First-principles data

Formula & System & Functional & Remark & Result \\
\hline
V_Ga near the interface of pseudomorphic Al0.5Ga0.5N on GaN(0001) & 1.0 Å into GaN from interface 1, Ga-polarity (0001) face of GaN touching Al0.5Ga0.5N, 4 bonds to N & HSE06 hybrid DFT & one site in one model; this method missed its lab check & vertical trap level above EV of GaN, charge state -1 → -2 2.42 eV; relaxation energy after the vertical transition from charge -1 to -2 0.61 eV; vertical trap level above EV of GaN, charge state -2 → -1 1.27 eV; relaxation energy after the vertical transition from charge -2 to -1 0.54 eV; mass-weighted atomic displacement on charge capture or emission, ΔQ (-1/-2) 1.8 amu^½ Å \\
Ga vacancy near the Al2SiO5/GaN(0001) interface & 6.1 Å into GaN from interface 1, Ga-polarity (0001) face of GaN touching Al2SiO5, 4 bonds to N & HSE06 hybrid DFT & one site in one model; this method missed its lab check & vertical trap level above EV of GaN, charge state -1 → -2 2.50 eV; relaxation energy after the vertical transition from charge -1 to -2 0.65 eV; vertical trap level above EV of GaN, charge state -2 → -1 1.30 eV; relaxation energy after the vertical transition from charge -2 to -1 0.55 eV; mass-weighted atomic displacement on charge capture or emission, ΔQ (-1/-2) 1.8 amu^½ Å \\
Ga on Si's site near the interface of SiO2 on the polar faces of GaN & 5.9 Å into the amorphous SiO2 from interface 1, the Ga face, (0001), of GaN against SiO2, at a site bonded to 4 O & HSE06 hybrid DFT & one site in one model; this method missed its lab check & vertical trap level above EV of GaN, charge state 0 → -1 1.96 eV; relaxation energy after the vertical transition from charge 0 to -1 1.69 eV; mass-weighted atomic displacement on charge capture or emission, ΔQ (0/-1) 3.9 amu^½ Å \\